Computed values

| Formula | Symmetry | Case | Theory | Remark | Result |
|---|---|---|---|---|---|
| α-cristobalite SiO2(101) surface with 4.9 single silanol groups per nm² | - | O atom (in C3H9O4Si; bonded to 2 O) of the adsorbed product of the step O-SiHMe(OEt)* + O3 → O-SiMe(OEt)(OOOH)* (earlier: SiHMe(OEt)2 binds at O-H and loses OEt as EtOH), coverage = 0.61/nm2 | r2SCAN ΔSCF on r2SCAN+rVV10 geometries | its lab check passed, but had no case like this; the product may have lower forms; less sure, as electrons probably drifted into a level that the hole pulls down | O 1s binding energy (referenced to the vacuum level of the adsorbate-free surface, calibrated to one measured line) 541.10 eV; XPS chemical shift of O 1s from the substrate component 3.12 eV; final-state relaxation term in BE(O 1s) − BE(substrate O 1s) -0.29 eV |
| zinc blende gallium arsenide | - | complex formed by an As monovacancy and a Si substitutional on As, total magnetic moment 1 μB for q = +1 and 0 μB for q = 0 | HISS | one charge is never the lowest (negative U); such values missed their lab check | E_em for electron capture at q = +1 (vertical, if radiative) 0.69 eV; vertical photoionisation energy for hole release from charge state +1 1.02 eV |
| TaC | Fm-3m | In on C's site | PBEsol on r2SCAN geometries | not checked against measurements | solution energy of In relative to bulk In and diamond 8.14 eV |
| Ga2O3 (amorphous) | - | H atom (of a hydroxyl; nearest O at 0.967 and 2.06 Å; its O has Ga at 1.87 Å (which has 4 O), Ga at 1.98 Å (5 O)) at interstitial H (charge +1; as a hydroxyl; nearest metals Ga at 2.4 Å, Ga at 2.4 Å, Ga at 2.8 Å, Ga at 3.0 Å and Ga at 3.3 Å) | r²SCAN | such values missed their lab check, which had only other elements; a learned potential made the glass | C_Q(²H) 0.290 MHz; asymmetry parameter of the nuclear quadrupole interaction 0.08 |
| rutile titanium dioxide | - | Co substitutional on Ti, net charge +2, electron spin 3/2, roughly Cs local symmetry | PBEsol on HSE06 geometries | a lower, rearranged state exists | net spin magnetization summed over all Co sites 0.95 electrons; net spin magnetization summed over all O sites 2.17 electrons; net spin magnetization summed over all Ti sites -0.13 electrons |
| pristine Ir(111) | - | ordered monolayer of the carboxylic acid C12H22O2 (R-COOH → RCOO* + ½ H2, R = undec-10-enyl), surface density 4.49 molecules per nm², 2 in each cell | r2SCAN+rVV10 on rev-vdW-DF2 geometries | this kind of calculation missed its lab check; such changes were mostly too negative | work function shift ΔΦ on coating -1.82 eV |
| interstitial O near the interface of amorphous HfO2 on amorphous InGaZnO4 | - | 3.8 Å into the amorphous HfO2 from interface 1, bonded to 3 Hf at charge +2, bonded to 1 Ga + 2 Hf + 1 In at charge -2 | HSE | one site in one model; a metastable level; the defect moves or rebonds away from this site; not converged with the cell's size; this method missed its lab check; includes rebonding | configuration coordinate displacement ΔQ for the +2/+1 transition 16.4 amu^½ Å |
| amorphous phase of CaMgSi2O6 | - | reaction Si-O + HF → Si-F + H-O of one molecule with one Si-O bond, at a representative 1.67 Å Si–O bond, with the attacked Si coordinated by 4 O, and the leaving O by 2 Si and 1 Ca at 88° and 111° to that bond | transition-state theory on r2SCAN+rVV10 | not checked against measurements; a learned potential made the glass; other bonds change too; the search is unsure in glasses with a metal; includes the molecule's move from another atom, where it may react more easily; rough, as the saddle's unstable mode wasn't resolved; no tunnelling or back reaction | log10 of the first-order rate constant in s⁻¹ at 400 °C for a molecule adjacent to the bond 3.3; log10 of the first-order rate constant in s⁻¹ at 900 °C for a molecule adjacent to the bond 7.4 |
| reaction of SiF3(OHf(OH)3) with HF in water to yield SiF4 and Hf(OH)4 | - | 1 molar in pure water, molecules treated as undissociated, explicit solvent omitted | LC-ωPBE-D3(BJ)/SMD//B3LYP-D4 | checked against only a few measurements; the continuum hydrates HF too weakly | Δ_rG(25 °C) 21.0 kJ/mol |
| a free-standing (112) film of 8 cation layers cut from tetragonal (P42/nmc) Hf0.5Zr0.5O2 | - | indexed on a 3.6 × 3.6 × 5.2 Å cell, Hf and Zr in alternate planes, with 3 HF taken up on each face per 37 Å² cell | r2SCAN+rVV10 | not checked against measurements; it may have no barrier to the lower form; only metastable | percent change in the distance between cation planes 1 and 2 with respect to the bulk (counting inward from each surface and averaging the two) -9.4 %; percent change in the distance between cation planes 2 and 3 with respect to the bulk (counting inward from each surface and averaging the two) 3.6 %; percent change in the distance between cation planes 3 and 4 with respect to the bulk (counting inward from each surface and averaging the two) 4.5 %; percent change in the distance between cation planes 4 and 5 with respect to the bulk (counting inward from each surface and averaging the two) -4.6 % |
| gaseous MnCp | - | name: (cyclopentadienyl)manganese | binary-encounter-Bethe (BEB) theory on G0W0 levels//ωB97X-D3(BJ) | not checked against measurements | peak electron-impact total ionization cross section (TICS) 15.9 Å²; electron energy E_max at peak ionization cross section 72 eV |
| ordered Mg0.25Zn0.75Se | P-43m, cubic | vanadium substitutional on Zn, chemically ordered alloy, elemental reservoirs (Δμ_i = 0 for all species) | r2SCAN with HSE06 band edges | not checked against measurements | defect formation energy at mid-gap 0.45 eV; favoured charge state with the Fermi energy at the middle of the band gap 1 e |
| H2O adsorbed on the Si-terminated NbSi2(10-12) surface pre-covered by 13.7 O nm⁻² | - | 1.53 nm² surface supercell | r2SCAN+rVV10//rev-vdW-DF2 | the same calculation in rev-vdW-DF2 missed its lab check on clean surfaces; the surface itself rearranges; the layer rearranges into a lower form than its reference; the layer has a lower arrangement that the search missed; may include a further rebuilding of the surface | adsorption energy E_ads (negative = bound) -1.20 eV; ΔΔE_ads vs. clean surface (positive = weaker binding) -0.65 eV |
| gas-phase dipolar dissociation e⁻ + Te(CF3)2 → Te(CF3)⁻ + CF3⁺ + e⁻ | - | - | CCSD(T)//ωB97X-D3(BJ) | not checked against measurements | thermochemical threshold E_th(0 K) 8.55 eV |
| Pca2₁ HfO2 with Ba on 3.12% and Ta on 6.25% of the cation sites | - | σ = 0, Hf29Ta2BaO64 SQS (one configuration), lowest path found for P reversal of 32 f.u., no constraint on the path | r2SCAN+rVV10 | not checked against measurements | ΔE_sw (switching barrier) 51.1 meV per formula unit |
| hydroxylated (0001) surface of α-Al2O3 with a bridging OH density of 15.3 nm⁻² | - | reaction (O)2Al(OiPr)* + H2O → (O)2Al(OH)* + iPrOH (co-reactant's ligand exchange; following O-H* + AlMe2(OiPr) → O-AlMe(OiPr)* + CH4 and then O-H* + O-AlMe(OiPr)* → (O)2Al(OiPr)* + CH4; the grafted Al is bonded to two O and one OH of the surface), surface cell area 1.37 nm² | transition-state theory on r2SCAN+rVV10 | this method missed its lab check on barriers; the products lie above the transition state | log10 of the rate constant in s⁻¹ from the adsorbed state at 300 °C 6.3; log10 of the rate constant in s⁻¹ from the adsorbed state at 400 °C 7.2 |